Calculations on KGdPdO3 [C2/m] with DFT (r2SCAN) yield a bulk modulus of 86 GPa.
With DFT (r2SCAN), we obtain for Li3TaO4 [I4/mmm] a bulk modulus of 120 GPa.
With DFT (r2SCAN), we obtain for CaYMgAl [F-43m] a bulk modulus of 45 GPa.
With DFT (r2SCAN), we obtain for LuScO3 [Pnma] a bulk modulus of 182 GPa.
Calculations on ScMnCoB2 [I-4m2] with DFT (r2SCAN) yield a bulk modulus of 183 GPa.
With r2SCAN+U, we obtain for TaVO4 [P2/c] a bulk modulus of 220 GPa.
Calculations on LiSr2SiO4F [P21/m] with DFT (r2SCAN) yield a bulk modulus of 89 GPa.
Calculations on SrVHTeO6 [P21/c] with DFT (r2SCAN) yield a bulk modulus of 48 GPa.